Computed values

Formula	Space group	Case	Theory	mh* (harmonic average over directions) [m_0]
ordered Sc0.5In0.25Al0.25N	Pmmm	under 10 GPa pressure	DFT (LDA)	0.430